DFT results

Calculations on a neutral Bi vacancy (site 2 of 2) in Bi2Sb2SeTe5 (Cm) (30-atom cell) with PBE+D3(BJ) (remark: doubtful: the moment doesn't fit the electron count, so bands are partly filled on this k-mesh) yield a net magnetic moment of the simulation cell (spin only) of 1.308 μB and a maximum spin magnetic moment on a single atom of 0.158 μB.
Calculations on a neutral vacancy on the Al sublattice in MnAlO$_{3}$ (P$\bar{1}$) (30 atoms per supercell) with DFT-LDA yield a net magnetic moment of the simulation cell (spin only) of 1.001 μB and a maximum spin magnetic moment on a single atom of 3.383 μB.
With DFT-LDA, we obtain for an In-for-Sn substitution (site 1 of 2) in K$_{2}$SnGeSb$_{2}$ (P3m1) (site fraction 1/8) (remark: doubtful) a net magnetic moment of the simulation cell (spin only) of 0.000 μB and a maximum spin magnetic moment on a single atom of 0.000 μB.
With DFT (PBE), we obtain for B substituting for Ge (site 2 of 2) in SnGe2SiO8 (Imm2) (25% B) (remark: doubtful: the moment doesn't fit the electron count, so bands are partly filled on this k-mesh) a net magnetic moment of the simulation cell (spin only) of 0.829 μB and a maximum spin magnetic moment on a single atom of 0.126 μB.
With LDA+U, we obtain for Bi substituting for Ti in Li2TiSiO5 (P4/nmm) (1 in 4) a net magnetic moment of the simulation cell (spin only) of 0.960 μB and a maximum spin magnetic moment on a single atom of 0.200 μB.
With revPBE, we obtain for a Cu-for-Zn substitution in MgZnO$_{2}$ (P$\bar{4}$m2) (site fraction 1/8) a net magnetic moment of the simulation cell (spin only) of 1 μB and a maximum spin magnetic moment on a single atom of 0.566 μB.
Calculations on the neutral Na self-interstitial in α-NaH$_{2}$N (32 atoms per supercell) with rSCAN (remark: doubtful) yield a net magnetic moment of the simulation cell (spin only) of 0.139 μB and a maximum spin magnetic moment on a single atom of 0.003 μB.
Calculations on a neutral vacancy on the K sublattice in cubic perovskite KMgF$_{3}$ (40 atoms per supercell) with DFT (PBE) (remark: doubtful) yield a net magnetic moment of the simulation cell (spin only) of 0.243 μB and a maximum spin magnetic moment on a single atom of 0.010 μB.
Calculations on As substituting for Se in Pb4S3Se (I4/mmm) (1 in 4) with hybrid DFT (HSE06) yield a net magnetic moment of the simulation cell (spin only) of 1 μB and a maximum spin magnetic moment on a single atom of 0.214 μB.
With DFT (PBEsol), we obtain for a neutral Mg vacancy in MgZn3S4 (P3m1) (32-atom cell) (remark: doubtful: the moment doesn't fit the electron count, so bands are partly filled on this k-mesh) a net magnetic moment of the simulation cell (spin only) of 0.650 μB and a maximum spin magnetic moment on a single atom of 0.090 μB.
With PBE+D3(BJ), we obtain for an As-for-Se substitution in VSe$_{2}$ (P$\bar{3}$m1) (site fraction 1/18) (remark: doubtful) a net magnetic moment of the simulation cell (spin only) of 3.675 μB.
Calculations on a Cl-for-O substitution (site 2 of 4) in SiGe$_{3}$O$_{8}$ (C2) (6.25% Cl doping) with DFT (PBE) yield a net magnetic moment of the simulation cell (spin only) of 1 μB and a maximum spin magnetic moment on a single atom of 0.640 μB.
Calculations on a Cu-for-Zn substitution in Mg$_{3}$ZnO$_{4}$ (P2/m) (site fraction 1/4) with DFT (PBE) yield a net magnetic moment of the simulation cell (spin only) of 1 μB and a maximum spin magnetic moment on a single atom of 0.586 μB.
With DFT (PBEsol), we obtain for the neutral Li self-interstitial in LiSnCl$_{3}$ (R3c) (30 atoms per supercell) (remark: doubtful: the run may have ended in a false, metastable or unconverged electronic or spin state) a net magnetic moment of the simulation cell (spin only) of 0.000 μB and a maximum spin magnetic moment on a single atom of 0.000 μB.
With DFT (r2SCAN), we obtain for Si substituting for Sb in half-Heusler ZrCoSb (F-43m) (1 in 8) (remark: doubtful) a net magnetic moment of the simulation cell (spin only) of 0.425 μB and a maximum spin magnetic moment on a single atom of 0.065 μB.
With r²SCAN+D3(BJ)-ATM, we obtain for a Ba-for-La substitution in La$_{2}$O$_{3}$ (C2/m) (25% Ba-doped, under -4.5% (11$\bar{2}$0) epitaxial strain) a net magnetic moment of the simulation cell (spin only) of 1 μB and a maximum spin magnetic moment on a single atom of 0.324 μB.
Calculations on a Sn-for-Al substitution (site 2 of 2) in Ga$_{2}$AlN$_{3}$ (P3m1) (25% Sn doping) with DFT (PBE) (remark: doubtful) yield a net magnetic moment of the simulation cell (spin only) of 0.156 μB and a maximum spin magnetic moment on a single atom of 0.041 μB.
With AM05, we obtain for a neutral Ni-on-Sn antisite (11-fold site) in Ni7Sn4 (P-6m2) (33-atom cell) (remark: doubtful) a net magnetic moment of the simulation cell (spin only) of 0.096 μB and a maximum spin magnetic moment on a single atom of 0.046 μB.
With DFT-LDA, we obtain for a neutral vacancy on the F sublattice in H$_{4}$NF (P6$_{3}$mc) (36 atoms per supercell) (remark: doubtful: the moment doesn't fit the electron count, so bands are partly filled on this k-mesh) a net magnetic moment of the simulation cell (spin only) of 0.625 μB and a maximum spin magnetic moment on a single atom of 0.012 μB.
With revPBE+D3(BJ), we obtain for a C-for-N substitution (site 2 of 8) in Ge$_{5}$SiN$_{8}$ (Pm) (site fraction 1/16) a net magnetic moment of the simulation cell (spin only) of 1 μB and a maximum spin magnetic moment on a single atom of 0.582 μB.
Calculations on a neutral vacancy on the Cl sublattice (5-fold site) in Suzuki-type Li$_{6}$MgCl$_{8}$ (Fm$\bar{3}$m) (30 atoms per supercell) with PW91 yield a net magnetic moment of the simulation cell (spin only) of 1 μB and a maximum spin magnetic moment on a single atom of 0.342 μB.
With DFT-LDA, we obtain for a neutral interstitial H atom in Ge$_{4}$Si (P$\bar{1}$) (30 atoms per supercell) (remark: doubtful) a net magnetic moment of the simulation cell (spin only) of 0.000 μB and a maximum spin magnetic moment on a single atom of 0.000 μB.
Calculations on Si substituting for Al in a sheet of AlBP2 (1 in 8) with PBEsol+U yield a net magnetic moment of the simulation cell (spin only) of 1 μB and a maximum spin magnetic moment on a single atom of 0.124 μB.
With PBE+D3, we obtain for a neutral vacancy on the Zn sublattice (site 4 of 5) in MgZn$_{5}$S$_{3}$Se$_{3}$ (P3m1) (36 atoms per supercell) (remark: doubtful: the moment doesn't fit the electron count, so bands are partly filled on this k-mesh) a net magnetic moment of the simulation cell (spin only) of 0.714 μB and a maximum spin magnetic moment on a single atom of 0.123 μB.
With DFT-LDA, we obtain for a neutral vacancy on the Mo sublattice in MnMoO$_{4}$ (P2/c) (24 atoms per supercell) (remark: not the ground state; doubtful: the moment doesn't fit the electron count, so bands are partly filled on this k-mesh) a net magnetic moment of the simulation cell (spin only) of 10.55 μB and a maximum spin magnetic moment on a single atom of 2.071 μB.
With DFT (PBE), we obtain for a P-for-S substitution in wurtzite ZnS (5.56% P doping) (remark: doubtful) a net magnetic moment of the simulation cell (spin only) of 0.000 μB and a maximum spin magnetic moment on a single atom of 0.000 μB.
Calculations on a neutral vacancy on the In sublattice in InGaAsSb (R3m) (28 atoms per supercell) with DFT (PBE) (remark: doubtful) yield a net magnetic moment of the simulation cell (spin only) of 0.000 μB and a maximum spin magnetic moment on a single atom of 0.000 μB.
With PBE+D3(BJ), we obtain for a neutral vacant Cl site (site 2 of 2) in AlCl3 (C2/m, No. 12) (+2.4% biaxial strain in the (001) plane, 32-atom supercell) a net magnetic moment of the simulation cell (spin only) of 1 μB and a maximum spin magnetic moment on a single atom of 0.092 μB.
With DFT (PBE), we obtain for a neutral vacancy on the Al sublattice (site 2 of 4) in InAl$_{2}$N$_{3}$ (Cm) (36 atoms per supercell) a net magnetic moment of the simulation cell (spin only) of 3 μB and a maximum spin magnetic moment on a single atom of 0.471 μB.
Calculations on Mo substituting for V in CaV2O6 (C2/m) (25% Mo) with DFT (r2SCAN) yield a net magnetic moment of the simulation cell (spin only) of 1 μB and a maximum spin magnetic moment on a single atom of 0.395 μB.
With DFT-LDA, we obtain for a neutral vacancy on the As sublattice (site 2 of 2) in Al$_{4}$SbPAs$_{2}$ (Pm) (32 atoms per supercell) (remark: doubtful: the moment doesn't fit the electron count, so bands are partly filled on this k-mesh) a net magnetic moment of the simulation cell (spin only) of 0.545 μB and a maximum spin magnetic moment on a single atom of 0.044 μB.
Calculations on a neutral vacancy on the Ge sublattice (site 1 of 3) in Ge$_{3}$Si$_{3}$N$_{8}$ (Pm) (28 atoms per supercell) with DFT (PBEsol) yield a net magnetic moment of the simulation cell (spin only) of 4 μB and a maximum spin magnetic moment on a single atom of 0.360 μB.